HSEsol predicts that the monoclinic Ba8ZnGa2(110) surface in C2/m, monoclinic (thickness t = 16.4 Å) has a D(E) averaged from about 0.2 eV below to about 0.2 eV above EF of 0.775 states/eV per atom. r2SCAN+SOC predicts that the filled β-Mn-type Mo3Pd2N(001) surface (thickness t = 5.1 Å) has a D(E) averaged from about 0.2 eV below to about 0.2 eV above EF of 0.972 states/eV per atom. hybrid DFT (HSE06) predicts that the monoclinic Zr3Au2Zn4(001) surface in C2/m, monoclinic (thickness t = 21.0 Å) has a D(E) averaged from about 0.2 eV below to about 0.2 eV above EF of 0.581 states/eV per atom. r2SCAN+SOC predicts that the tetragonal MgLa3Al2(110) surface in P4/mmm, tetragonal (thickness t = 10.6 Å) has a D(E) averaged from about 0.2 eV below to about 0.2 eV above EF of 0.849 states/eV per atom. r2SCAN+SOC predicts that hexagonal TiNbMo2N4 in P-6m2, hexagonal has a D(E) averaged from about 0.2 eV below to about 0.2 eV above EF of 0.401 states/eV per atom. DFT-PBEsol gives cubic Ba2IrO6 in Fm-3m, cubic a D(E) averaged from about 0.2 eV below to about 0.2 eV above EF of 0.567 states/eV per atom, a VRH shear modulus G of 24.62 GPa, a Young's modulus E in the Hill approximation of 65.58 GPa, a C11 of 94.40 GPa, a C12 of 50.26 GPa and a C44 of 26.49 GPa. DFT (LDA) predicts that the orthorhombic ScCuB(100) surface in Cmcm, orthorhombic (thickness t = 6.8 Å) has a D(E) averaged from about 0.2 eV below to about 0.2 eV above EF of 0.693 states/eV per atom. MS0 gives a (100) film of Sc3SiN (about 9 Å thick (on the ordered crystal's own axes), with Lu for the outermost Sc) a D(E) averaged from about 0.2 eV below to about 0.2 eV above EF of 0.765 states/eV per atom. DFT-PBEsol predicts that the Cu3Au-type Pt3Sn(111) surface (thickness t = 4.6 Å) has a D(E) averaged from about 0.2 eV below to about 0.2 eV above EF of 1.011 states/eV per atom. hybrid DFT (HSE06) gives a (110)-oriented film of Au2AgZn (approximately 10 Å thick, with Cu on the outermost Ag sites) (remark: doubtful) a D(E) averaged from about 0.2 eV below to about 0.2 eV above EF of 0.185 states/eV per atom. DFT-PBEsol gives the hexagonal Y3NiGa3Si2(10-10) surface in P-62m, hexagonal (thickness t = 11.8 Å) a D(E) averaged from about 0.2 eV below to about 0.2 eV above EF of 0.356 states/eV per atom. DFT (r2SCAN) gives the (001) surface of RuRh2Pt6 in C2/m (7.8 Å film) a D(E) averaged from about 0.2 eV below to about 0.2 eV above EF of 1.622 states/eV per atom. DFT (r2SCAN) predicts that the tetragonal TaNbPd(100) surface in P4/nmm, tetragonal (thickness t = 6.5 Å) has a D(E) averaged from about 0.2 eV below to about 0.2 eV above EF of 1.104 states/eV per atom. BLYP gives the cubic MgScRhPd(110) surface in F-43m, cubic (thickness t = 4.5 Å) a D(E) averaged from about 0.2 eV below to about 0.2 eV above EF of 0.384 states/eV per atom. DFT (LDA) predicts that tetragonal LaCu2P2 in I4/mmm, tetragonal has a D(E) averaged from about 0.2 eV below to about 0.2 eV above EF of 0.310 states/eV per atom. hybrid DFT (HSE06) predicts that a (100)-oriented film of CaMgPt2Al (approximately 10 Å thick, with Zn on the outermost Al sites) (remark: doubtful) has a D(E) averaged from about 0.2 eV below to about 0.2 eV above EF of 0.332 states/eV per atom. HISS gives the orthorhombic Sc3NiZn2(010) surface in Cmmm, orthorhombic (thickness t = 13.7 Å) (remark: doubtful) a D(E) averaged from about 0.2 eV below to about 0.2 eV above EF of 0.425 states/eV per atom. DFT-PBEsol predicts that the trigonal Nb2W4Mo3(10-10) surface in P-3m1, trigonal (thickness t = 7.8 Å) has a D(E) averaged from about 0.2 eV below to about 0.2 eV above EF of 0.851 states/eV per atom. rev-vdW-DF2 predicts that a (10-10) film of Hf2Si (about 12 Å thick, with Ta for the outermost Hf) has a D(E) averaged from about 0.2 eV below to about 0.2 eV above EF of 0.807 states/eV per atom. r2SCAN+SOC gives the tetragonal LaRhBN(001) surface in P4/nmm, tetragonal (thickness t = 14.9 Å) a D(E) averaged from about 0.2 eV below to about 0.2 eV above EF of 0.223 states/eV per atom. hybrid DFT (HSE06) gives the tetragonal Sc2SbTe(110) surface in P4/mmm, tetragonal (thickness t = 8.7 Å) (remark: doubtful) a D(E) averaged from about 0.2 eV below to about 0.2 eV above EF of 0.373 states/eV per atom. DFT (LDA) gives the rhombohedral MgSc2Hf(10-10) surface in R-3m, rhombohedral (thickness t = 4.6 Å) a D(E) averaged from about 0.2 eV below to about 0.2 eV above EF of 1.797 states/eV per atom. DFT (r2SCAN) gives the orthorhombic HfTi5Ga6(001) surface in Immm, orthorhombic (thickness t = 6.0 Å) a D(E) averaged from about 0.2 eV below to about 0.2 eV above EF of 1.143 states/eV per atom. DFT (LDA) gives the tetragonal PdAg8(100) surface in I4/mmm, tetragonal (thickness t = 8.6 Å) a D(E) averaged from about 0.2 eV below to about 0.2 eV above EF of 0.322 states/eV per atom.